At the vdW-DF-cx level, BaIrO5 in P-1, #2 (remark: doubtful: it includes the strain energy of another functional's geometry) shows a formation energy from the elements of -1.47 eV/atom.
According to rVV10, ZrSnSe4 in Pmn21 has a formation energy from the elements of -0.75 eV/atom.
At the r2SCAN-L level, BaMo3Te3 in P63/m, #176 shows a formation energy from the elements of -0.70 eV/atom.
According to optB86b-vdW, Ru4Pd4SbAs3 in P-43m, #215 has a formation energy from the elements of -0.08 eV/atom.
According to HSE06, Sr3Ga2O6 in I4/mmm, #139 has a formation energy from the elements of -2.50 eV/atom.
According to PBEsol, Fe2NiAs in I4/mmm, #139 has a formation energy from the elements of -0.09 eV/atom.
According to SevenNet-l3i5 (machine-learned potential), VPd in Pnma, #62 has a formation energy from the elements of -0.16 eV/atom.
At the r2SCAN level, InHf5N4 in C2/m, #12 shows a formation energy from the elements of -1.02 eV/atom.
According to r2SCAN+rVV10, Mn2Fe3Pt2Ni3 in P4mm, #99 (remark: not the ground state; doubtful: it includes the strain energy of another functional's geometry) has a formation energy from the elements of -0.24 eV/atom.
According to PBEsol, Zr3Fe2CoGa3 in P-6, #174 has a formation energy from the elements of -0.50 eV/atom.
According to r2SCAN, Ba2AgB2S6 in C2/m, #12 has a formation energy from the elements of -1.21 eV/atom.
At the PET-OMat-S (machine-learned potential) level, Sc4TiAs5 in I4/m, #87 shows a formation energy from the elements of -1.25 eV/atom.